Compound, Space group, Case, Functional, Result
Ag6InAl, "R-3, No. 148", -, r²SCAN, volume per atom 18.2 Å³/atom
SrCa2Te3(001), "Immm, No. 71", 20.4 Å film, PET-OMat-S+D3(BJ) (machine-learned potential), γ_surf 0.86 J/m2
IrB, P-6m2, "(11-20) surface, 10.6 Å film", r2SCAN+SOC, E_vac − E_F 5.40 eV
SrCa3Pt8, Cm, -, GGA-PBEsol, density of states within about 0.4 eV of the Fermi energy 0.572 states/eV per atom
NpTe(110), "Pm-3m, No. 221", 10.4 Å film, PBEsol+SOC, γ_surf 0.79 J/m2
HfTiN2, P63/mmc, -, r²SCAN, density of states within about 0.2 eV of the Fermi energy 0.057 states/eV per atom
Ga3Al3N5P, "Cm, No. 8", -, v2-sregTM, calculated HOMO-LUMO gap 0.152 eV
Co3Ga3Ge, "R-3m, No. 166", "neutral Co on the Ge site (Co_Ge), 28-atom cell", r²SCAN, mean outward relaxation of the nearest neighbours around the defect 0.039 angstrom; greatest distance moved by any host atom 0.094 angstrom
Ca3Pd2Ag7, "R-3m, No. 166", -, r²SCAN, density of states within about 0.4 eV of the Fermi energy 0.401 states/eV per atom
Ni3Sn2Sb2(010), "Cm, No. 8", 4.0 Å film, r2SCAN+rVV10, γ_surf 1.10 J/m2
Na5HCl4, "I4/mmm, No. 139", -, HSE, ΔH_f -1.57 eV per atom
In2SeS, "P6_3mc, No. 186", "freestanding sheet, 4 layers", LDA, E_vac − E_VBM 5.65 eV